Calculated properties

Compound & Symmetry & System & Method & Remark & HSE06 mean hole effective mass m$_{h}$* [mₑ] \\
\hline
Mg$_{2}$CaAsP & P2/c & carriers: holes & HSE06 with spin-orbit coupling where it matters, averaged at 300 K, over all directions & - & 0.47 \\
Mg$_{9}$Sb$_{2}$AsN$_{3}$ & P4/mmm & - & HSE06 with spin-orbit coupling where it matters, averaged at 300 K, over all directions & - & 0.37 \\
BeCu$_{2}$SiSeS$_{3}$ & Pc & carriers: holes & HSE06 with spin-orbit coupling where it matters, averaged at 300 K, over all directions & - & 0.82 \\
CaFeMoSb2(PO4)6 & R3 & carriers: both & HSE06 with spin-orbit coupling where it matters, averaged at 300 K, over all directions & without spin-orbit coupling & 32.16 \\